Calculated properties

Within r2SCAN+D3(BJ), LiOH in P4/nmm, no. 129 (-2% isotropic strain within the (001) plane) is found to have a strain normal to the (001) plane of 2.270 %.
Within PBE, CaCdO2 in P4/mmm, no. 123 (+3.6% isotropic strain within the (001) plane) is found to have a strain normal to the (001) plane of -2.450 %.
Pb2HfTaO6 in P4/mmm, no. 123 (-1% isotropic strain within the (001) plane) was studied in PBEsol, where its strain normal to the (001) plane equals 0.608 %.
Within PBEsol, BaCaNb2O6 in P4/mmm, no. 123 (-1% isotropic strain within the (001) plane) is found to have a strain normal to the (001) plane of 0.661 %.
Within PBEsol, Fe6CoPt in P4/mmm, no. 123 (+0.5% isotropic strain within the (001) plane) is found to have a strain normal to the (001) plane of -0.666 %.
Within PBE+D3(BJ), BiIn2SbTe6 in R3m (-2% biaxial strain in the (001) plane) is found to have a strain normal to the (001) plane of 2.557 %.
Within PBEsol, Ba2MnCdO4 in P4/mmm, no. 123 (+2.4% isotropic strain within the (001) plane) is found to have a strain normal to the (001) plane of -1.998 %.
Within PBEsol, Au3Cu4 in Imm2, no. 44 (-1% isotropic strain within the (001) plane) (remark: doubtful) is found to have a strain normal to the (001) plane of 1.627 %.